Task: estimate the r²SCAN+rVV10 result for the reaction O-H* + SiMe3(NC4H8) → O-SiMe2(NC4H8)* + CH4 (first ligand exchange) on amorphous SiO2 with 4.1 OH per nm² (1.45 nm² cell) (remark: one patch of a glass that a learned potential made; the reference surface relaxed to a lower form).
Answer: d(H–C) at the TS (bond formed) 1.27 Å, d(Si–O) at the TS (bond formed) 3.19 Å, R(O-H) in the transition-state geometry, bond broken 1.41 Å, R(Si-C) in the transition-state geometry, bond broken 2.11 Å and lower limit of the transition-state imaginary frequency 683 1/cm